formula, symmetry, functional, wavenumber of the most intense infrared band [cm-1], intensity of the strongest infrared line [km/mol], total IR intensity [km/mol], highest polar LO phonon frequency [cm-1]
natisite-type TiNa2GeO5, -, DFT (r2SCAN), 729, 1959, 5896, 927
MgBi2O4, "C2/m, monoclinic", DFT (r2SCAN), 211, 1586, 5690, 616